Simulation summary

Task: estimate the hybrid DFT (HSE06) result for a neutral Ga vacancy (site 5 of 5) in Ga5P4Sb (Cm) (30-atom cell) (remark: doubtful: the run may have ended in a false, metastable or unconverged electronic or spin state).
Answer: calculated widest gap in the density of states around E_F 1.311 eV and calculated E_gap (HOMO-LUMO) 0.000 eV

Task: estimate the hybrid DFT (HSE06) result for Se substituting for O in Cu2CdO4 (I41/a) (6.25% Se).
Answer: calculated widest gap in the density of states around E_F 1.140 eV and calculated E_gap (HOMO-LUMO) 1.140 eV

Task: estimate the r2SCAN50 result for Sn substituting for As in Cs3Li3As2 (R-3m) (1 in 8) (remark: doubtful).
Answer: calculated widest gap in the density of states around E_F 2.904 eV and calculated E_gap (HOMO-LUMO) 2.904 eV

Task: estimate the BEEF-vdW result for orthorhombic silicon disulfide.
Answer: calculated widest gap in the density of states around E_F 2.891 eV and calculated E_gap (HOMO-LUMO) 2.891 eV

Q: What does DD-RSH-CAM give for a neutral Li vacancy defect (VLi) in elpasolite-type K2LiFeF6 (40-atom cell)?
A: The calculated widest gap in the density of states around E_F is 8.658 eV, the calculated E_gap (HOMO-LUMO) is 0.000 eV, the total spin moment m_s of the cell is 19 μ_B and the highest spin magnetic moment among all atomic sites is 4.495 μ_B.

Q: What does HSE12 give for a neutral Na vacancy defect (VNa) in sodium germanate (Cm) (36-atom cell)?
A: The calculated widest gap in the density of states around E_F is 4.387 eV, the calculated E_gap (HOMO-LUMO) is 0.511 eV, the total spin moment m_s of the cell is 1 μ_B and the highest spin magnetic moment among all atomic sites is 0.596 μ_B.

Task: estimate the MS-B86bl result for a Pb substitutional on Al (PbAl) (site 2 of 4) in GaAl4BP6 (P1) (1 in 8).
Answer: calculated widest gap in the density of states around E_F 0.564 eV and calculated E_gap (HOMO-LUMO) 0.000 eV

Task: estimate the r2SCANh+SOC result for a Te substitutional on S (TeS) (site 2 of 3) in wurtzite-stannite Cu2HgGeS4 (1 in 16).
Answer: calculated widest gap in the density of states around E_F 0.928 eV and calculated E_gap (HOMO-LUMO) 0.928 eV
When undoped Cu2HgGeS4 (high-temperature orthorhombic, Pmn21) is measured, the band gap is 1.6 eV.

Task: estimate the r2SCAN+D3(BJ) result for bixbyite In2O3 (Ia-3).
Answer: calculated widest gap in the density of states around E_F 1.712 eV and calculated E_gap (HOMO-LUMO) 1.712 eV
When In2O3 (Ia-3) is measured, the band gap is 2.6 eV (cubic, indirect, forbidden).

Q: What does hybrid DFT (HSE06) give for BeCN2 (I-42d)?
A: The calculated widest gap in the density of states around E_F is 5.829 eV and the calculated E_gap (HOMO-LUMO) is 5.829 eV.

Task: estimate the DFT (r2SCAN) result for a neutral Cd-on-Pb antisite defect (CdPb) (site 6 of 6) in Pb6Cd2SeTe7 (Pm) (32-atom cell).
Answer: calculated widest gap in the density of states around E_F 0.750 eV and calculated E_gap (HOMO-LUMO) 0.750 eV

Q: What does DD-RSH-CAM give for B1 zinc oxide?
A: The calculated widest gap in the density of states around E_F is 4.021 eV and the calculated E_gap (HOMO-LUMO) is 4.021 eV.
Experiment gives ZnO (adamantine, P63mc) a band gap of 3.3 eV (300 K).

Q: What does M06-SX give for Ga substituting for In in GdInO3 (P63cm) (1 in 6)?
A: The calculated widest gap in the density of states around E_F is 3.761 eV, the calculated E_gap (HOMO-LUMO) is 3.761 eV, the total spin moment m_s of the cell is 42 μ_B and the highest spin magnetic moment among all atomic sites is 6.889 μ_B.

Task: estimate the DD-RSH-CAM result for ordered ZnSe0.25Te0.75 (Pmm2).
Answer: calculated widest gap in the density of states around E_F 2.217 eV and calculated E_gap (HOMO-LUMO) 2.217 eV

Q: What does DD-r2SCANH give for an As substitutional on Se (AsSe) in MgCdSSe (Pmc21) (1 in 8)?
A: The calculated widest gap in the density of states around E_F is 2.023 eV, the calculated E_gap (HOMO-LUMO) is 2.023 eV, the total spin moment m_s of the cell is 1 μ_B and the highest spin magnetic moment among all atomic sites is 0.471 μ_B.

Task: estimate the DFT-PBEsol result for a neutral Ga interstitial in In3Ga5P8 (Cm) (48-atom cell) (remark: doubtful).
Answer: calculated widest gap in the density of states around E_F 0.750 eV